triclinic Cu3AgP8 in P1 by HSE06 hybrid DFT -> theoretical direct band gap 1.55 eV
hexagonal Nb15Si4N21 in P-6m2 by r2SCAN, with independent particles -> imaginary part of the film's refractive index at 248 nm 1.76, thin-film refractive index (n) at λ = 248 nm 2.67